First-principles data

* polar orthorhombic (Pca21) Hf0.5Zr0.5O2 with Mg on 3.12% of the cation sites and compensating vacancies on 1.56% of the O sites, clamped to the polar phase's (001) plane at +3% biaxial strain, in its own lowest orientation, one quasi-random Zr16Hf15MgO63 cell: HSE06 on r2SCAN+rVV10 geometries (remark: not checked against measurements) computed VBM–CBM gap (counting any defect levels) 5.30 eV
* SnO₂ (space group P4₂/mnm), (110)-oriented surface, rutile phase, relaxed 1×1 slab, thickness 16.8 Å, interlayer spacing at the cut 0.75 Å, O termination on both faces, O at a depth of 1.19 Å from the outermost atom: r²SCAN outward relaxation relative to the bulk-terminated position 0.16 Å, in-plane displacement from the bulk position 0.06 Å, net Bader charge -1.25 e, shortest O-Sn interatomic distance 2.046 Å
* ordered Hf₀.₅Zr₀.₅O₂ (space group Pc), Mg–Sr complex (Mg_Hf–Sr_Hf), polar orthorhombic phase, Hf and Zr in alternate (001) planes, charge -1, spin 1/2, about C1 symmetry, nucleus: Mg with 7 O at 1.92 to 2.31 Å, part of the defect, 2.13 Å from the atom with the most spin: HSE (remark: this charge is never the stable one) ²⁵Mg nuclear quadrupole coupling constant -9.55 MHz, η 0.78, Voronoi atomic spin population ρ -0.004 electrons, s-projected spin magnetization within the atom's PAW sphere -0.001 electrons, local p-channel spin population (PAW-sphere projection) -0.001 electrons
* reaction Al(CH3CH(CH2)CH3)3(g) + Ru(chd)(CO)3(g) → RuAl(s) + chd(g) + 3 CH3C(CH2)CH3(g) + 3 CO(g) + 3/2 H2(g), chd: 1,3-cyclohexadiene: ωB97M-V with measured sublimation enthalpies and rev-vdW-DF2's formation energy of the solid (remark: this method missed its lab check) enthalpy of reaction at 298 K 2.11 eV
* the reaction Rh(Me-amd)(CO)2* → Rh(CO)2* + Me-amd* on Rh(111) precovered with 23.5 B per nm², 1.57 nm² cell, Me-amd: N,N'-dimethylacetamidinate: RPBE//rev-vdW-DF2 (remark: the layer has a lower arrangement that the search missed; the surface itself rearranges; the search may have missed a lower arrangement of the layer; DFT didn't follow the whole path; the top lies below the separated reactants or products) transition-state energy relative to the gas-phase reactant 0.01 eV
* interstitial Mo in amorphous GeS₂, q = +4, midgap Fermi level, mean over the most stable site in each supercell: PBEsol on r2SCAN geometries (remark: not checked against measurements; a learned potential made the glass; the guest binds to a flaw of the glass in some cells) incorporation energy with respect to bulk Mo 3.35 eV, E_sol (ref. free Mo atom) -3.77 eV
* diamond cubic Si (space group Fd-3m), Se on Si's site next to Zn on Si's site, charge +1, spin 1/2, about Cs symmetry, nucleus: Si with 4 Si at 2.35 to 2.37 Å, 2.35 Å from the atom with the most spin, mean of 2 alike: HSE (remark: probably depends on the cell's size; the isotropic part lacks core polarization) smallest-magnitude principal value of the ²⁹Si hyperfine tensor 0.29 MHz, median-magnitude eigenvalue of A(²⁹Si) -0.62 MHz, ²⁹Si principal hyperfine coupling constant of largest magnitude -16.0 MHz
* amorphous In-Ga-Zn-O (In:Ga:Zn = 2:3:1), O atom (neighbours Ga at 1.86 Å (which has 4 O), Ga at 1.91 Å (4 O), In at 2.10 Å (5 O); 1.48 Å from the defect) at an O vacancy (charge +2; the missing O was bonded to 1 In and 2 Ga; nearest metals Ga at 1.9 Å, In at 2.0 Å, Ga at 2.2 Å, In at 2.9 Å and Ga at 3.6 Å): LAK ΔSCF on r2SCAN geometries (remark: not checked against measurements; a learned potential made the glass; includes a lasting rearrangement of the glass; without the cell's charged background, about 0.2 eV higher per unit of positive charge) O 1s binding energy relative to the average for oxygen in the defect-free film 0.82 eV
* interstitial W in amorphous GeS₂, mean over the most stable site of each cell: DD-PBE0 on r2SCAN geometries (remark: not checked against measurements; a learned potential made the glass; the guest binds to a flaw of the glass in some cells; inside a band) (4+/2+) defect level above the top of the valence band -0.48 eV
* clean TiN(100) surface, ordered monolayer of the alcohol C8H18O (R-OH → RO* + ½ H2, R = octyl), areal density 4.48 nm⁻², 2-molecule supercell: BEEF-vdW on rev-vdW-DF2 geometries (remark: this kind of calculation missed its lab check; such changes were mostly too negative) overlayer-induced change in work function ΔW 0.41 eV
* AlN(0001), with NH2 on three in four of the top Al atoms and NH3 on the rest, then modified (NH2 replaced by F: 1.0 per nm²), recoil ejection of AlF from the surface, kick along the outward normal to the group AlF as a whole, which has 3 Al-N bonds to the surface and whose Al lies 2.52 Å below the highest atom, 1.00 nm² cell at 0 K, one trajectory after a recoil of 15.69 eV: r2SCAN molecular dynamics (remark: may be off, as the trajectory didn't conserve energy well) ΔE_pot(t = 90.61 fs) 13.06 eV, ΔE_pot(t = 175.72 fs) 10.80 eV, ΔE_pot(t = 211.72 fs) 11.81 eV, ΔE_pot(t = 236.56 fs) 10.46 eV, ΔE_pot(t = 265.68 fs) 11.71 eV
* bixbyite In2O3 (space group Ia-3), B on In's site, C2-symmetric In site, charge +3, 1 unpaired electron, B relaxed off the site: r²SCAN B off-site displacement Δr 0.85 Å